Calculated properties

crystal & symmetry & system & functional & remark & result \\
\hline
gaseous WEtF5 & - & name: ethylpentafluorotungsten & ωB97X-D3(BJ) & - & net atomic charge of tungsten in the Hirshfeld scheme 0.92 e; ethyl ligand charge (Hirshfeld) -0.01 e; Hirshfeld partial charge on each fluorine atom -0.18 e \\
an α-In2Se3-type monolayer of In2S3 & - & uniform polarization reversal at fixed lattice, starting with the fourfold metal below and sixfold above, s is the path length over all atoms & r2SCAN+rVV10 & not checked against measurements & energy relative to the start at s = 5.43 Å 0 meV per 5-atom cell \\
Ru(0001), with a quarter layer of O in hcp hollows (2×2) & - & N atom (bonded to 3 C, and to Ru of the surface) of intact adsorbed NMe3, coverage 0.99 per nm² & r2SCAN ΔSCF on r2SCAN+rVV10 geometries & its lab check passed, but had no case like this & N 1s BE (vs. E_F, one-point calibration to experiment) 399.75 eV \\
B–Ir pair (neutral atoms, isolated) & - & lowest electronic state found, classical scattering by the repulsive part of the potential, B striking Ir at rest, by laboratory energy & scalar-relativistic r2SCAN & not checked against measurements & nuclear stopping cross section per target atom at a projectile energy of 106 eV 26.5 eV Å²; nuclear stopping cross section per target atom at a projectile energy of 317 eV 47.8 eV Å²; nuclear stopping cross section per target atom at a projectile energy of 1056 eV 77.6 eV Å²; nuclear stopping cross section per target atom at a projectile energy of 3169 eV 107 eV Å² \\
clean amorphous HfO₂ surface & - & reaction Hf* + WF6(g) → [1 W in Hf's place, with 2 F adsorbed]* + HfF4(g) at a top Hf atom (originally bonded to 5 O), 1.19 nm² cell & rev-vdW-DF2//r2SCAN+rVV10 & not checked against measurements; one patch of a glass that a learned potential made & conversion energy ΔE_conv -2.58 eV \\
a-InGaZnO₄ & - & Ga atom (bonded to 5 O; 3.49 Å from the defect) at interstitial H (charge -1; as a hydroxyl; nearest metals Zn at 2.2 Å, Zn at 2.3 Å, Ga at 2.4 Å, In at 2.7 Å and In at 3.0 Å) & LAK on r2SCAN geometries & such values missed their lab check; a learned potential made the glass; it may ionize in a larger cell; metals trap two of the electrons, and in HSE06 such forms are almost never as stable as charge +1; includes a lasting rearrangement of the glass & ⁷¹Ga quadrupolar coupling constant C_Q 15.6 MHz \\
Zr2Si & I4/mcm & Zr vacancy & PBEsol + transition-state theory with r2SCAN vibrations & the same calculation in r2SCAN missed its lab check on diffusion in compounds & base-10 logarithm of the c-axis defect diffusivity in cm²/s at 300 °C -16.3 \\
amorphous In-Ga-Zn oxide (In:Ga:Zn = 2:1:1) & - & Ga atom (with a share of the trapped electrons; neighbours O at 1.82, 1.83 and 1.91 Å; nearest metal Ga at 2.48 Å; 3.33 Å from the defect) at an O vacancy holding one H (charge -1; as H on metal; the missing O was bonded to 1 In, 1 Ga and 1 Zn; nearest metals Zn at 1.9 Å, In at 2.2 Å, Ga at 2.4 Å, Ga at 3.0 Å and Ga at 3.4 Å) & DFT-r2SCAN & such values missed their lab check; a learned potential made the glass; metals trap two of the electrons, and in HSE06 such forms are almost never as stable as charge +1; includes a lasting rearrangement of the glass; the sign means little, as η is near 1 & ⁷¹Ga quadrupolar coupling constant C_Q -15.6 MHz; EFG tensor asymmetry 0.83 \\
gas-phase EI fragmentation PtH₂ + e⁻ → [PtH]⁺ + H + 2e⁻ & - & - & ωB97M-V//ωB97X-D3(BJ) & not checked against measurements; spin-contaminated & 0 K thermochemical threshold energy 12.18 eV \\
β-Ga2O3 & C2/m & K migration by the interstitial mechanism, path: the lowest for long-range travel along one line, charge +1 & DFT-r2SCAN & not checked against measurements & E_m 0.37 eV \\
first transition state in the aqueous cleavage of the Ga-P bond of Ga(OH)2(H2O)-PH2 (a cluster model of GaP) by acetic acid & - & 3 further explicit waters, etchant at 1 mol/L, a path on which the metal first binds the new group; at this point: Ga-O forms & ωB97M-V/SMD//B3LYP-D4 & - & WBI(Ga–P_leaving) 0.96; intrinsic atomic orbital (IAO) charge on the Ga center 1.07 e; IAO charge on the leaving P -0.20 e; Wiberg bond index of the forming Ga–O bond 0.14 \\
Sn-substituted anatase TiO₂ (6 Sn on Ti sites per 8 formula units) & - & one quasi-random cell, stress-free, space group C2/m & r2SCAN+rVV10 & not checked against measurements & ECoN(Sn) 6; largest tin shift from the ideal position 0.04 angstrom; largest oxygen shift from the ideal position 0.14 angstrom \\
dissociative ionization of gaseous RhOCl₂ into RhOCl + Cl⁺ + 2 e⁻ by electron impact & - & - & r2SCAN-D4//ωB97X-D3(BJ) & not checked against measurements & 0 K thermochemical threshold energy 16.24 eV \\
a 3-atom Pt cluster on bare θ-TaN(0001), ending in Ta & - & lowest form found, unreacted with the surface & DFT-PBEsol & the same calculation in r2SCAN+rVV10 missed its lab check; the program warned about an electronic state & binding energy per atom relative to free atoms (positive = bound) 7.71 eV \\
single Pd atom adsorbed on a free-standing 1H-MoS₂ monolayer containing one substitutional Re at one Mo site & - & - & r2SCAN+rVV10 & this method missed its lab check & binding strength at the deepest site, measured from the isolated atom (positive if bound) 2.67 eV; penetration transition-state energy vs. free atom 2.04 eV; energy relative to bulk Pd at its deepest site 1.77 eV; energy of the penetration transition state referenced to bulk Pd 6.48 eV; energy of the lowest-energy site referenced to the adatom on the pristine sheet -0.02 eV; energy difference between the penetration transition state and an adatom on the pristine sheet, positive if the transition state is higher 4.69 eV \\
Ta2OsB2 & P4/mnc & r2SCAN structure & r2SCAN+SOC + Boltzmann transport with a constant mean free path & the same calculation in r2SCAN missed its lab check; the mean Hall coefficient's sign depends on the scattering that is assumed & ordinary Hall coefficient R_0 at 295 K in a weak field parallel to a (negative for electron-like carriers) 6.92 ×10⁻¹⁰ m³/C; R_H (ordinary, B → 0, B ∥ c, T = 295 K, negative if electron-like) -13.9 ×10⁻¹⁰ m³/C; direction-averaged initial slope dρ_H/dB of the ordinary Hall resistivity at 295 K (negative if electron-like) -0.011 ×10⁻¹⁰ m³/C \\
bare NiSi(010), in the setting Pnma, whose b is the shortest axis & - & C atom (in C2H5; bonded to 3 H and C) of reacted ZnEt2 (split into C2H5Zn (on Ni and Si) and C2H5 (on Si)), coverage 0.44 per nm² & RPBE ΔSCF on r2SCAN+rVV10 geometries & its lab check passed, but had no case like this; the thin slab distorts; the surface is metastable, as it has a lower form; other products may be lower & C 1s BE (vs. E_F, one-point calibration to experiment) 284.32 eV \\
Cl-terminated Si(100)-(2×1) (one Cl per dimer atom) vs. a-SiO₂ (4.1 OH/nm²) & - & initial uptake of BCl3 with no inhibitor, precursor at 10 Pa & transition-state theory on rev-vdW-DF2//r2SCAN+rVV10 (no better than guessing on published processes) & this method missed its lab check on sticking probabilities; first steps on ideal surfaces, not a film's selectivity; one patch of a glass that a learned potential made; the limits are for a further step that takes 1 s or no time; the slab has a lower form; this approach missed its lab check on selectivity & lower bound for the base-10 logarithm of the ratio of uptake rates on Cl-passivated Si versus SiO₂ at 400 °C -27.8; lower bound for the base-10 logarithm of the ratio of uptake rates on Cl-passivated Si versus SiO₂ at 500 °C -25.8; lower bound for the base-10 logarithm of the ratio of uptake rates on Cl-passivated Si versus SiO₂ at 600 °C -24.2; high end of the range of log10(rate of uptake on Si with Cl termination / rate on SiO₂) at 400 °C -22.4; high end of the range of log10(rate of uptake on Si with Cl termination / rate on SiO₂) at 500 °C -19.5; high end of the range of log10(rate of uptake on Si with Cl termination / rate on SiO₂) at 600 °C -17.3 \\
Si-substituted anatase TiO₂ (1 Si on Ti sites per 8 formula units) & - & (101) film at -2% biaxial strain, space group Cm, the ideal anatase cell's axes & PBEsol on r2SCAN+rVV10 geometries & this method missed its lab check & optical dielectric constant along the a axis 6.26; ε_∞ along b 6.48; c-axis electronic dielectric constant 5.97 \\
zinc-blende Ge₀.₅Si₀.₅ & - & Niᵢ, ordered model, neutral, 1e20 defects/cm³ & PBEsol (partly with r2SCAN force constants) + T-matrix and Boltzmann transport & the same calculation in r2SCAN missed its lab check; the real, disordered material conducts heat much less well; rough, as an atom is too loosely held to be harmonic & κ_L reduction at 300 K 56 %; 1/κ_defective − 1/κ_pristine at 300 K 12 m K/kW \\
reaction MoCp(CO)2* → Mo(CO)2* + (Cp)* on Mo(110) & - & - & rev-vdW-DF2 & this method puts whole depositions too far uphill & reaction energy for separately adsorbed reactants and products 0.60 eV \\
aqueous oxidation of the Si-As bond of SiH2(OH)-AsH2 (a cluster model of arsenic-doped silicon) by HO2⁻ & - & 3 further explicit waters, etchant at 1 mol/L, multistep oxidation & PBE0-D3(BJ)/SMD//B3LYP-D4 & this method missed its lab check & Gibbs energy of activation at 25 °C taken as the largest increase from the reactants or any preceding minimum 41.9 kJ/mol; log10 of the per-bond transition state theory rate in s⁻¹ at 25 °C in 1 M etchant 5.5 \\
gaseous Al(O)Me & - & name: methyloxoaluminium & ωB97X-D3(BJ) & - & net atomic charge of aluminum in the Hirshfeld scheme 0.69 e; net atomic charge of oxygen in the Hirshfeld scheme -0.61 e; Hirshfeld partial charge on the methyl (Me) ligand -0.08 e \\
gaseous ZrCl3(NC4H8)⁻ & - & doublet, anion of: trichloro(pyrrolidino)zirconium & ωB97X-D3(BJ) & - & shortest Zr–Cl bond length (central atom to ligand) 2.448 angstrom; longest Zr–Cl distance from the central atom to a ligand 2.463 angstrom; Zr–N distance 2.038 angstrom; smallest ∠(Cl–Zr–Cl) 102 degrees; ∠(Cl–Zr–Cl)_max 130 degrees; min ∠Cl-Zr-N 98 degrees \\